Simulation summary

| crystal | space group | functional | magnetic moment [μB per atom] |
|---|---|---|---|
| Cs2Pd9Pt4Rh2Te30 | Cm | r²SCAN+rVV10 | 0.00 |